compound & space group & case & theory & remark & result \\
\hline
SrHfSi3O9 & P-6c2 & - & LAK & - & computed band gap 5.22 eV \\
Cd2MoWO8 & P2 & neutral O-site vacancy (site 4 of 4), relative to the pure elements, supercell of 24 atoms & DFT (PBEsol) & - & defect formation energy 4.46 eV \\
WSi2 & Immm & under -0.5% of biaxial strain in the (100) plane & DFT (PBEsol) & - & electronic density of states near the Fermi level (within about 0.4 eV) 0.124 states/eV per atom \\
ZnCd2F2Br4 & I4/mmm & - & DFT (PBEsol) & - & computed band gap 1.73 eV \\
YAl3N4 & Cm & - & HSE06@PBE & - & computed E_g (direct) 4.122 eV \\
PdTe2 & - & (10-10) slab, thickness ~10 Å, S replacing the outermost Te atoms & DFT-LDA & - & workfunction 5.70 eV \\
ScAlN2 (11-20) surface & P3m1 & 10.0 Å slab & WC & - & IP 4.29 eV \\
Cs4HFI2 & Cmmm & - & WC & doubtful & hole eff. mass (directional harmonic avg.) 5.512 m₀ \\